Calculated properties

Crystal; Symmetry; System; Theory; Remark; Result
HfVFeC; I4mm; -; r2SCAN; -; compression modulus 172 GPa
Ag2HfSiO5; P2_1/c; -; r2SCAN+rVV10; -; formation enthalpy -2.3 eV/atom
BaAuP; P63/mmc; -; G₀W₀@HSE06 with spin-orbit coupling; -; "E_inv (G0W0, negative for inverted bands) -0.18 eV; energy margin of the class assignment at the G0W0 level 0.02 eV; lasting inversion energy from one-shot GW 0.00 eV"
Cu20Fe2O13 (copper iron oxide); C2; -; r2SCAN+U; -; "modulus of elasticity in shear 9 GPa; Young's modulus 27 GPa"
Ca2Fe3IrSi4 (calcium iron iridium silicide); P1; -; r2SCAN; -; "largest atomic magnetic moment 2.36 μB; spontaneous magnetization 0.00 T; absolute spin polarisation at the Fermi level 0.00 %; energy change from FM to the most stable non-FM ordering -58 meV per magnetic atom"
CaPd5C3 (calcium palladium carbide); P-3; -; r2SCAN; the magnetic order is undecided; "largest atomic magnetic moment 0.23 μB; spontaneous magnetization 0.03 T; absolute spin polarisation at the Fermi level 24 %; energy change from FM to the most stable non-FM ordering 0.0 meV per magnetic atom"
Mg2NbN3 (magnesium niobium nitride); I4/m; -; r2SCAN; -; calculated direct band gap 3.01 eV
V4MnFe3 intermetallic; P4/mmm; -; r2SCAN; -; compression modulus 126 GPa
Sr3Co2O5Br2; Imm2; -; r2SCAN+U+rVV10; -; volume 16 Å³/atom
YPdGe (yttrium palladium germanide); Pnma; compare: elements; BEEF-vdW; -; "DFT formation energy E_form (BEEF-vdW) -0.944 eV/atom; standard deviation σ_BEEF of the formation energy E_f 0.115 eV/atom"
MgSc2S4; C2/m; -; r2SCAN; -; E_hull (compound itself excluded from the hull) 61 meV/atom
TiFeIrSi (titanium iron iridium silicide); F-43m; (110) surface plane; r2SCAN; -; surface energy σ 2.0 J m-2